Simulation summary

- K5RbS6 (space group Amm2), biaxially strained by -4.5% in the (100) plane, cell otherwise fixed: GGA-PBE E(ε) − E(0) 20.34 meV per atom, average in-plane stress (tensile positive) -2.477 GPa
- Si2GeSn (space group P3m1), [0001] axis strained by +1.5%, remaining dimensions unchanged: GFN1-xTB (tight binding) E(ε) − E(0) 2.365 meV per atom, uniaxial stress (tension positive) 1.977 GPa
- cubic BaTiO3 (space group Pm-3m), +3% uniaxial strain along [111]: DFT-LDA E(ε) − E(0) 10.40 meV per atom, uniaxial stress (tension positive) 9.202 GPa
- WMoN2 (space group P-3m1), +1.6% equibiaxial strain in (0001): PET-OMat-S (machine-learned potential) E(ε) − E(0) 10.36 meV per atom, average in-plane stress (tensile positive) 9.869 GPa
- tungsten disulphide (space group P6_3/mmc), +3% equibiaxial strain in (0001): GFN1-xTB (tight binding) E(ε) − E(0) 21.55 meV per atom, average in-plane stress (tensile positive) 6.444 GPa
- B2 AlNi, +3% equibiaxial strain in (111): EAM (force field) E(ε) − E(0) 21.18 meV per atom, average in-plane stress (tensile positive) 9.423 GPa
- Sb2Ge3O9, sheet, +1% uniaxial strain in its plane, at right angles to a shortest lattice vector: DFT-LDA E(ε) − E(0) 0.198 meV per atom, uniaxial stress as force per unit width (positive for tension) 0.173 N/m
- LiCuAg6O4 (space group C2), -1% biaxial strain in the (010) plane: GGA-PBE (remark: doubtful: the cells may differ in a second way, such as a distortion that only some of them made, so their differences needn't come from the stated change) E(ε) − E(0) -1.294 meV per atom, average in-plane stress (tensile positive) -0.156 GPa
- cubic scandium mononitride, under uniaxial strain of +1% in the [001] direction: r²SCAN E(ε) − E(0) 1.262 meV per atom, uniaxial stress (tension positive) 3.484 GPa
- WMoSe4 (space group P-3m1), +1.5% equibiaxial strain in (0001): GFN1-xTB (tight binding) E(ε) − E(0) 4.710 meV per atom, average in-plane stress (tensile positive) 2.526 GPa
- rhombohedral Bi (space group R-3m), +0.75% biaxial strain in the (0001) plane: GGA-PBEsol E(ε) − E(0) 0.793 meV per atom, average in-plane stress (tensile positive) 0.557 GPa
- Ba2SnTiO6 (space group Fm-3m), -1% equibiaxial strain in (001): PET-OMAD-S (machine-learned potential) E(ε) − E(0) 2.636 meV per atom, average in-plane stress (tensile positive) -3.251 GPa
- λ-Fe2W, applied [0001]–[1-100] shear of +3.6%: MACE-MPA-0 (machine-learned potential) E(ε) − E(0) 4.802 meV per atom, shearing stress 3.492 GPa
- KRbAu2O4 (space group Amm2), biaxially strained by -3% in the (001) plane, cell otherwise fixed: PBE+D3 (remark: doubtful: it relaxed to a cell whose proportions differ from the given one's by over 8%) E(ε) − E(0) 13.89 meV per atom, average in-plane stress (tensile positive) -3.932 GPa
- HZO (space group I4_1/a), +3% equibiaxial strain in (001): r²SCAN E(ε) − E(0) 34.71 meV per atom, average in-plane stress (tensile positive) 16.24 GPa
- MgCd2Se3 (space group P21), +1% uniaxial strain along [010]: PET-OMAD-S (machine-learned potential) E(ε) − E(0) 0.312 meV per atom, uniaxial stress (tension positive) 0.372 GPa